Within r2SCAN on HSE06 geometries, vanadium incorporated on the Hf sublattice in baddeleyite-type HfO2 (charge -2, spin 3/2, about C1 symmetry, nucleus: O with 3 Hf at 2.07 to 2.12 Å, 2.67 Å from the atom with the most spin) (remark: in a test radical the isotropic part was over 25% off the all-electron value) is found to have a ¹⁷O Fermi contact term of -8.14 MHz and an anisotropic ¹⁷O hyperfine coupling constant b (A∥ = a + 2b) of -1.14 MHz. The Cl–Hf complex (Cl(O)–Hf(Zr)) in monoclinic ZrO2 (charge 0, spin 1/2, on the O site with 3 Zr at a mean 2.09 Å, about C1 symmetry, nucleus: O with 4 Zr at 2.10 to 2.30 Å, 2.1 Å from the atom with the most spin) was studied in HSE, where its ¹⁷O Fermi contact term equals 1.72 MHz, its anisotropic ¹⁷O hyperfine coupling constant b (A∥ = a + 2b) equals -6.68 MHz, its ¹⁷O CQ equals -0.45 MHz, its quadrupolar asymmetry parameter ηQ equals 0.38, its local spin population from Voronoi analysis equals 0.071 electrons and its l = 1 component of the spin population in the atom's PAW sphere equals 0.015 electrons. Within HSE, the F–Hf complex (F(O)–Hf(Al)) in alpha-Al2O3 in R-3c (charge -1, spin 1/2, about C1 symmetry, nucleus: O with 4 Al at 1.87 to 2.01 Å, 3.32 Å from the atom with the most spin) is found to have a ¹⁷O Fermi contact term of -45.3 MHz, an anisotropic ¹⁷O hyperfine coupling constant b (A∥ = a + 2b) of -6.12 MHz, a ¹⁷O CQ of 2.50 MHz, a quadrupolar asymmetry parameter ηQ of 0.47, a local spin population from Voronoi analysis of 0.062 electrons and an atomic s spin population ρs (PAW sphere) of 0.005 electrons.